Simulation summary

[r2SCAN] interstitial oxygen in low-density amorphous InGaZnO₄ (4.75 g/cm³), at a site where it rests at charge 0 as a peroxide ion, with O bonded to Zn at 2.01 Å, In at 2.25 Å, and O bonded to Ga at 1.90 Å, In at 2.27 Å (remark: a learned potential made the glass; not checked against measurements, and a related check on crystals missed; the RPA puts such levels lower in energy; one site in one model): transition level below conduction band (0/-2) = 0.86 eV